DFT results

Formula, Symmetry, System, Method, Remark, Result
monoclinic AsIn5Sb4, Cm, "neutral Sb vacancy (site 2 of 2), supercell size: 30 atoms, reference: pure elements", MS-B86bl, doubtful: it includes the strain energy of another functional's geometry, formation energy 2.25 eV
monoclinic As2Cs2Li3Na, Pm, "Na-site Sr, 1 of 4 replaced", DFT (PBEsol), doubtful, net spin moment of the cell 0.500 μB; largest spin moment on one atom 0.033 μB
hexagonal AlC2MgV4, P-6m2, "(11-20) surface, d_slab = 4.4 Å", HSE06 hybrid DFT, -, computed band gap 0.00 eV
tetragonal AlC2Fe2GaLa4, I4/mmm, -, r2SCAN meta-GGA, -, formation energy -0.23 eV/atom
tetragonal AuIn4Rh5, P4/mmm, "Rh-site Pd (next to 8 In and 6 Rh), 1 of 20 replaced", r2SCAN meta-GGA, -, lattice constant a 3.213 Å; lattice constant c 15.85 Å; mean distance from the doped site to its 14 nearest neighbours 2.970 Å; change in volume per atom 0.307 %
monoclinic N5Nb4Ta, Cm, -, MACE-MPA-0 (machine-learned potential), -, bulk modulus 406 GPa
tetragonal GaLi2Se4Tl, I-4, -, PBEsol+D3, -, computed widest gap near the Fermi level 1.327 eV; computed gap between filled and empty levels 1.327 eV
trigonal Cu4Sc3Sn2, P31m, "neutral Cu vacancy (6-fold site), supercell size: 27 atoms, reference: pure elements", r2SCAN+SOC, doubtful: it includes the strain energy of another functional's geometry, formation energy 1.49 eV